First-principles data

Formula & Case & Functional & Remark & Result \\
\hline
Ru substituted at the W position in non-crystalline WSi$_{2}$ & mean over sites & PBEsol on r2SCAN geometries & not checked against measurements; a learned potential made the glass & substitution energy (against bulk Ru and bulk W) -0.72 eV \\
W in place of one Al atom in the top plane of the Al-terminated θ-CuAl2(001) surface & - & RPBE on rescaled rev-vdW-DF2 geometries & the same calculation in rev-vdW-DF2 missed its lab check on pure metals & substitution energy (W taken from solid W, Al returned to solid Al) 1.77 eV; segregation energy (from the like site 4.7 Å deep, negative if this site is favored) 0.55 eV \\
Hf in place of one Si atom 4.2 Å below the Si-terminated MnP-type RhSi(011) surface & axes b < a < c & r2SCAN+rVV10 on rescaled rev-vdW-DF2 geometries & the same calculation in rev-vdW-DF2 missed its lab check on pure metals; a whole plane shifted sideways, so it may depend on the slab's size & substitution energy (Hf taken from solid Hf, Si returned to solid Si) 1.23 eV \\
W in place of one Si atom in the top plane of the Mo/Si-terminated tetragonal MoSi2(110) surface & - & RPBE on rescaled rev-vdW-DF2 geometries & the same calculation in rev-vdW-DF2 missed its lab check on pure metals & substitution energy (W taken from solid W, Si returned to solid Si) 1.03 eV; segregation energy (from the like site 4.5 Å deep, negative if this site is favored) -2.15 eV \\
C_Ru substitutional defect in the outermost plane of the stepped Ru(10$\bar{1}$5) facet & C relaxes off the site & BEEF-vdW on rescaled rev-vdW-DF2 geometries & the same calculation in rev-vdW-DF2 missed its lab check on pure metals & substitution energy (C taken from gaseous CH4 minus 2 H2, Ru returned to solid Ru) 2.12 eV; segregation energy (from the like site 3.9 Å deep, negative if this site is favored) -2.17 eV \\
O in place of one Ti atom 4.5 Å below the Si-terminated C49-TiSi2(021) surface & axes a < c < b, O relaxes off the site & BEEF-vdW on rescaled rev-vdW-DF2 geometries & the same calculation in rev-vdW-DF2 missed its lab check on pure metals; the real surface would probably be partly covered by its own adatoms & substitution energy (O taken from gaseous H2O minus H2, Ti returned to solid Ti) 3.62 eV \\
Cu(110) with one Cu atom 3.7 Å below the surface replaced by Mo & - & BEEF-vdW on rescaled rev-vdW-DF2 geometries & the same calculation in rev-vdW-DF2 missed its lab check on pure metals & substitution energy (Mo taken from solid Mo, Cu returned to solid Cu) 1.76 eV \\
Mo(111) with one top-layer Mo atom replaced by Si & - & RPBE on rescaled rev-vdW-DF2 geometries & the same calculation in rev-vdW-DF2 missed its lab check on pure metals & substitution energy (Si taken from solid Si, Mo returned to solid Mo) -1.52 eV; segregation energy (from the like site 5.2 Å deep, negative if this site is favored) -1.44 eV \\
one silver atom incorporated on the nickel sublattice of NiSi at 0.5 Å below the Ni/Si-terminated (111) face & axes b < a < c & BEEF-vdW on rescaled rev-vdW-DF2 geometries & the same calculation in rev-vdW-DF2 missed its lab check on pure metals & substitution energy (Ag taken from solid Ag, Ni returned to ferromagnetic solid Ni) 1.05 eV; segregation energy (from the like site 4.0 Å deep, negative if this site is favored) -1.44 eV \\
Mg substituting for one Al atom at a depth of 4.0 Å in Al-terminated Al$_{3}$Ta(110) & - & rev-vdW-DF2 & this method missed its lab check on pure metals & substitution energy (Mg taken from solid Mg, Al returned to solid Al) 0.92 eV \\
I substituting for one Si atom at a depth of 3.0 Å in Si-terminated NiSi$_{2}$(111) & - & RPBE on rescaled rev-vdW-DF2 geometries & the same calculation in rev-vdW-DF2 missed its lab check on pure metals; a whole plane shifted sideways, so it may depend on the slab's size & substitution energy (I taken from gaseous HI minus ½ H2, Si returned to solid Si) 4.26 eV; segregation energy (from the like site 4.6 Å deep, negative if this site is favored) -0.10 eV \\
Ru substituted at the Ti position in non-crystalline Ti$_{42}$C$_{17}$N$_{41}$ & mean over sites & RPBE on r2SCAN geometries & not checked against measurements; a learned potential made the glass & substitution energy (against bulk Ru and bulk Ti) 3.52 eV \\